Simulation summary

Y2ZrO5 in Pnma | Boltzmann equation in r2SCAN | share of the lattice thermal conductivity that is tunnelling between modes at 300 K by the Boltzmann equation in r2SCAN: 10.01 % | ratio of the best direction's lattice thermal conductivity to the worst's at 300 K by the Boltzmann equation in r2SCAN: 1.31 | lattice thermal conductivity in its worst direction at 300 K by the Boltzmann equation in r2SCAN: 5.85 W/(m K) | mean width of the phonons, as a share of their frequency, in r2SCAN at 300 K: 1.9 % | mean lattice thermal conductivity at 300 K by the Boltzmann equation in r2SCAN: 6.76 W/(m K)